amorphous In-Ga-Zn oxide (In:Ga:Zn = 1:1:2), Ga atom (bonded to 4 O at 1.80 to 1.96 Å), defect-free, quenched sample 7 / r²SCAN (remark: such values missed their lab check; a learned potential made the glass) / quadrupole coupling C_Q of ⁷¹Ga 22.1 MHz / field-gradient asymmetry η 0.67